| Crystal | Space group | Functional | Width of hyperbolic range [eV] | Mean interband ε2 from 800 to 2500 nm |
|---|---|---|---|---|
| Al4RhRu3 | I4/mmm | DFT-r2SCAN | 0.00 | 10 |